r2SCAN+rVV10 run on ordered Ge₀.₁₂₅Si₀.₈₇₅ (space group I4̄3m) finished: volume = 20.3 Å³/atom
r2SCAN+rVV10 run on Ge₂P₂S₆ (space group Pc) finished: modulus of rigidity = 12 GPa, tensile modulus = 30 GPa
r2SCAN run on In₄Ba₅Te₄S₇ (space group Imm2) finished: theoretical density = 4.83 g/cm3, energy relative to the most stable decomposition products = -5 meV atom⁻¹, atomization energy per atom = 4.04 eV/atom
r2SCAN run on Cd₂Ti₄O (space group C2/m) finished: theoretical density = 6.38 g/cm3, energy relative to the most stable decomposition products = 100 meV atom⁻¹, atomization energy per atom = 4.18 eV/atom, density of states at the Fermi level = 0.63 per eV per atom
r2SCAN run on RhRu₃ (space group P6₃/mmc) finished: compression modulus = 327 GPa
r2SCAN+U run on Ni₅La₉O₁₉ (space group Fmm2), fluorine interstitial (remark: may include the filling of a band) finished: F binding energy (one added atom) = 3.73 eV
r2SCAN run on Rh₁₄Ra₅B₁₀ (space group Fmmm), (012) slab finished: specific surface energy = 0.82 J m⁻²
r2SCAN run on CuZr₂Ge₄ (space group Cmcm), (041) slab finished: vacuum work function = 4.79 eV
r2SCAN run on MgBa₂O₃ (space group C2/c), (001) slab finished: specific surface energy = 0.78 J m⁻²
rev-vdW-DF2 run on BiSbTe₃ (space group P2/m) finished: formation energy per atom = -0.17 eV/atom
r2SCAN run on V₃Ba₂O₉ (space group P2₁), (100) slab finished: specific surface energy = 0.65 J m⁻²
r2SCAN run on double perovskite YNaCs₂F₆, (100) slab finished: ionization potential = 6.98 eV
DD-r2SCANH run on PrAsO₃ (space group P2₁/m) (remark: 4f levels left out) finished: theoretical VBM–CBM gap = 4.73 eV
r2SCAN, against HSE06's band edges run on ordered Sc₀.₁₂₅Ga₀.₈₇₅N (space group Cm), cobalt interstitial finished: donor CTL below the CB minimum = 0.12 eV, deepest defect transition level, from the nearer of the VBM and CBM = 1.53 eV
HSE06 run on NbCsN₂ (space group Pbca) finished: theoretical VBM–CBM gap = 2.68 eV
r2SCAN run on Rh₄Fe₃Ge (space group Im3̄m) finished: volume = 13.3 Å³/atom
r2SCAN run on Ga₅Rh₂Sc₅ (space group Immm) finished: Wulff shape elongation = 1.14, equilibrium morphology flatness = 1.03, area fraction of the dominant facet family in the Wulff shape = 20 %, surface energy weighted by Wulff facet area fractions = 1.467 J m⁻², formation energy ΔE_f for a 5 nm crystallite = -0.594 eV/atom, equilibrium crystal shape (ECS) sphericity Ψ = 0.96
r2SCAN run on Sr₂GeO₄ (space group Pna2₁), chlorine interstitial finished: difference in total cell magnetic moment (with minus without one interstitial Cl atom) = 1 Bohr magnetons
r2SCANh run on ordered CdTe₀.₇₅Se₀.₂₅ (space group Pmm2) finished: formation energy per atom = -0.65 eV/atom
HSE06 run on PdZr₃ (space group Cmcm) finished: theoretical VBM–CBM gap = 0.00 eV
r2SCAN, against HSE06's band edges run on Cu2ZnSiTe2Se2 (space group C2), Co on Zn's site finished: acceptor ionization energy = 1.06 eV, deepest defect transition level, from the nearer of the VBM and CBM = 0.29 eV
r2SCAN+U run on cubic VSrO₃ finished: magnetization M = 0.20 μ_B/atom
r2SCAN run on Ni₂Mg₄La (space group P4₂/mnm) finished: volume = 20.0 Å³/atom
the Bethe-Salpeter equation (on r2SCAN's bands) run on HfIn₂I₆ (space group R3̄), gap: HSE06 finished: E_b^BSE (lowest singlet exciton) = 0.438 eV, energy separation from S_1 to the first bright excitonic state = 0.000 meV, energy difference ΔE between the first non-dark singlet state and the lowest singlet state = 0.000 meV, total oscillator strength f_tot of the first bright exciton = 1.76 per nm³, first bright exciton's oscillator strength in its most strongly absorbed polarisation = 2.6 per nm³, singlet–triplet exchange splitting of the lowest exciton = 82.0 meV